{"formula": "As₄S₂TeSeCl₄", "sg": "Cm", "xc": "HSE06+D3", "density [g/cm³]": 3.742, "mean distance to the nearest neighbour [Å]": 2.396, "lattice constant a [Å]": 26.12, "lattice constant b [Å]": 3.613, "lattice constant c [Å]": 6.887, "β of the conventional cell [°]": 103.4}
{"formula": "Co5Cu4Ge2Sb", "sg": "P3m1", "xc": "GGA-PBEsol", "density [g/cm³]": 9.396, "mean distance to the nearest neighbour [Å]": 2.431, "lattice constant a [Å]": 4.010, "lattice constant c [Å]": 10.35, "mean distance from the Co site to its first shell of neighbours [Å]": 2.631}